Computed values

protolytic elimination of HF from WOF₄ + CH₃OH to form WO(CH₃O)F₃ in the gas phase; ωB97X-D3(BJ); reaction entropy at 298 K and 1 bar 0.2 J/(mol K); zero-point contribution to the reaction enthalpy -6.0 kJ/mol
dissociative (e,2e) reaction of gas-phase GeFCl leading to neutral GeF and the Cl⁺ ion; PBE0-D3(BJ)//ωB97X-D3(BJ) (remark: not checked against measurements); thermochemical threshold energy at 0 K 17.19 eV
rocksalt VC; rev-vdW-DF2 (remark: not checked against measurements); harmonic enthalpy of formation at 298 K -0.543 eV/atom
atomic H adsorbate on the IrAl (110) facet terminated by both Al and Ir, 2.0 H atoms/nm², most stable site; rev-vdW-DF2 (remark: this method missed its lab check on pure metals); adsorption energy (H taken from gaseous ½ H2, negative if exothermic) -0.60 eV
4H-SiC (space group P63mc), interstitial O next to interstitial O, 4H polytype, charge 0, Cs symmetry, local vibrational mode: the 2nd highest of 4; r2SCAN meta-GGA; isotope shift of the harmonic wavenumber (¹⁸O in place of ¹⁶O at both of the defect's O) -28.0 cm-1; isotope shift of the harmonic wavenumber (¹³C in place of ¹²C at a C 1.39 Å from the defect's O) -17.4 cm-1
La,Ce-codoped polar orthorhombic (Pca2_1) HfO₂ with La on 12.5% and Ce on 6.25% of the cation sites and compensating vacancies on 3.12% of the O sites, stress-free, one quasi-random Hf26La4Ce2O62 cell, single domain, axis 1 the long one and 3 along the polarization as counted from fluorite; DFT-LDA (remark: not checked against measurements; the polar phase is strongly distorted); piezoelectric constant d33 -1.7 pm/V; piezoelectric constant d31 1.0 pm/V; piezoelectric constant d32 -1.1 pm/V; piezoelectric constant d15 4.7 pm/V; piezoelectric constant d24 7.6 pm/V; piezoelectric constant d33,f of a clamped film (along c) -1.78 pm/V
initially bare α-quartz SiO2(0001), closed by siloxane bridges, after adsorbing 0.7 HF per nm², 1.44 nm² cell; r2SCAN+rVV10 (remark: a rebuilt layer, which a real surface needn't reach; from a provisional projection); mean H-O ICOHP (added H bonded to 1 O) -9.63 eV; mean H-O bond order ICOBI (added H bonded to 1 O) 0.72
gas-phase ion-pair dissociation e⁻ + Ti(O)H₂ → Ti(O)H⁺ + H⁻ + e⁻; CCSD(T)//ωB97X-D3(BJ) (remark: not checked against measurements; some of this molecule's thresholds have a large triples correction); thermochemical threshold energy at 0 K 9.58 eV
NO/γ-TiAl(110) (Al-terminated), 1.37 nm² cell; r2SCAN+rVV10//rev-vdW-DF2 (remark: not checked against measurements; at best metastable in rev-vdW-DF2; the energy of spin polarization is rev-vdW-DF2's; the slab's lower magnetic state isn't used); mean adsorption energy per adsorbate (negative if bound) (9.5 per nm²) -3.09 eV
a-Si₃N₄ slab terminated by NH₂ (4.3 nm⁻²) and NH (4.3 nm⁻²), reaction N-H* + HfCl4 → N-HfCl3* + HCl at a full inhibitor layer of methanesulfonic acid (bound by MeSO3H + NH2* → CH3SO3* + NH3; 3.4 per nm²), 1.16 nm² cell, gas at 10 Pa; transition-state theory on ωB97M-V//r2SCAN+rVV10 (remark: not checked against measurements; its edge-sharing tetrahedra may be unusually reactive; one patch of a glass that a learned potential made; the slab has a lower form; with estimated vibrations); log10 of the net rate per site in s⁻¹, ignoring competing reactions (150 °C) -13.0; log10 of the net rate per site in s⁻¹, ignoring competing reactions (250 °C) -8.0; log10 of the net rate per site in s⁻¹, ignoring competing reactions (350 °C) -5.2
Co (0001), bare, reaction C4H9S* → C4H9* + S* at a full inhibitor layer of butanethiol (bound by BuSH → C4H9S* + ½ H2; 6.1 per nm²), 1.47 nm² cell; r2SCAN+rVV10 (remark: other bonds change too); Bader charge of the reacting Co atom at the transition state 0.26 e; Bader charge of the reacting C atom at the transition state -0.17 e; Bader charge of the reacting S atom at the transition state -0.63 e
(100) HfF₄ surface, ligand transfer F* + Hacac → acac* + HF, which hands acac to a top Hf atom (originally bonded to 6 F), 1.52 nm² cell; transition-state theory on RPBE//r2SCAN+rVV10 (remark: r2SCAN+rVV10 missed its lab check on barriers; the products lie above the transition state); log10 of the rate constant of crossing the barrier in s⁻¹ (from the adsorbed state, 150 °C) 6.4; log10 of the rate constant of crossing the barrier in s⁻¹ (from the adsorbed state, 250 °C) 7.6; log10 of the rate constant of crossing the barrier in s⁻¹ (from the adsorbed state, 350 °C) 8.5
o-HfO₂ (space group Pca2₁, orthorhombic), interstitial Na (Naᵢ), in the growth that favours it most, with chemical potentials relative to the elements of -0.05 eV for Na; r2SCAN with HSE06 band edges (remark: a lower state may be missing; not checked against measurements); formation energy with Fermi level at valence band top (charge +1) -0.57 eV; formation energy with Fermi level in mid gap 2.47 eV
the second transition state in the aqueous cleavage of the Ge-O bond of Ge(OH)2F-OGe(OH)3 (a cluster model of GeO2) by OH⁻, 3 further explicit waters, etchant at 1 mol/L, associative path; at this point: Ge-O breaks; ωB97M-V/SMD//B3LYP-D4; Ge-O Wiberg bond order (bond to the leaving group) 0.10; intrinsic atomic orbital charge on the central Ge 1.80 e; intrinsic atomic orbital charge on the leaving O -1.01 e
hydroxylated monoclinic ZrO2(-111), with 4.5 bridging OH per nm², reaction O-H* + Hf(NMe2)4 → O-Hf(NMe2)3* + HNMe2 (Hf(NMe2)4 = tetrakis(dimethylamido)hafnium) at a full inhibitor layer of butanal (bound by butanal + H* → C4H9O*; 3.0 per nm²), 1.33 nm² cell; HSE06-D3(BJ)//r2SCAN+rVV10 (remark: not checked against measurements; the separated products may be too high); reaction energy (from the separated reactants to the separated products) -0.95 eV
gas-phase reaction YCl3 + NH3 → YCl2(NH2) + HCl; ωB97M-V//PBE0-D3(BJ) (remark: not checked against measurements); reaction enthalpy at 298 K 108.6 kJ/mol; Gibbs energy of reaction at 298 K and 1 bar 107 kJ/mol; Gibbs energy of reaction at 500 K and 1 bar 104 kJ/mol; Gibbs energy of reaction at 700 K and 1 bar 101 kJ/mol
Al₃YN₄ (space group Cm, monoclinic), P-for-N substitution (PN), an ordered alloy, on the 2a site with 4 Al neighbours at a mean 2.02 Å, with chemical potentials relative to the elements of 0 eV for P and 0 eV for N; r2SCAN with HSE06 band edges (remark: not checked against measurements); formation energy with Fermi level at valence band top (charge 0) 0.81 eV; formation energy with Fermi level in mid gap 0.81 eV
V_OH defect (one H inside an O vacancy) in a-In-Ga-Zn-O with In:Ga:Zn = 1:2:1, Fermi level at the conduction band minimum, against ½O2 and ½H2; DD-PBE0 (remark: a learned potential made the glass; not checked against measurements; some of its traps are shallow in r2SCAN, and may ionise in a larger cell); standard deviation over sites of the formation energy (charge -1) 0.53 eV
the gas-phase reaction V(NtBu)Me3 → V(NtBu)Me2 + Me; ωB97M-V//PBE0-D3(BJ); bond dissociation enthalpy at 298 K 232.3 kJ/mol; Gibbs energy of reaction at 298 K and 1 bar 185 kJ/mol; Gibbs energy of reaction at 500 K and 1 bar 152 kJ/mol; Gibbs energy of reaction at 700 K and 1 bar 119 kJ/mol
LiB (space group P6₃/mmc, hexagonal); r2SCAN meta-GGA (remark: the lattice has imaginary phonons at 295 K in one or more functionals); lattice constant a 4.023 Å; lattice constant c 3.100 Å
amorphous InGaZnO4 of low density (5.24 g/cm³), O atom (bonded to 1 Ga and 2 Zn at 1.86 to 1.96 Å), defect-free, quenched sample 3; r2SCAN with semicore states (remark: such values missed their lab check; a learned potential made the glass); quadrupole coupling C_Q of ¹⁷O 4.40 MHz
reaction Al(acac)(CH3)* → Al(CH3)* + acac* on Mo(321), acac: acetylacetonate; RPBE//rev-vdW-DF2; activation barrier from the adsorbed reactant 1.45 eV
ZrSi₂ (space group Cmcm, orthorhombic), Al-for-Si substitution (AlSi), the 4c Si site whose nearest neighbor is Si at 2.39 Å; r2SCAN + defect scattering theory (remark: not checked against measurements); residual resistivity in the dilute limit (averaged over directions) 3.50 μΩ cm per at.%; residual resistivity in the dilute limit (along a) 2.89 μΩ cm per at.%; residual resistivity in the dilute limit (along b) 5.28 μΩ cm per at.%; residual resistivity in the dilute limit (along c) 2.33 μΩ cm per at.%
amorphous In-Ga-Zn-O (In:Ga:Zn = 4:1:1), In atom (bonded to 5 O; to 6 O without the defect; 2.82 Å from the defect) at interstitial H (charge -1; as a hydroxyl; nearest metals In at 2.6 Å, In at 2.6 Å, Zn at 2.7 Å, In at 2.8 Å and In at 2.8 Å); LAK on r2SCAN geometries (remark: such values missed their lab check, which had only other elements; a learned potential made the glass; metals trap two of the electrons, and in HSE06 such forms are almost never as stable as charge +1); quadrupole coupling C_Q of ¹¹⁵In -303 MHz